Calculated properties

PBEsol predicts that La2TaNbO8 in Cm has a ΔE_mix vs. Cmc21 LaTaO4 and Cmc21 LaNbO4 of 0.421 meV atom⁻¹.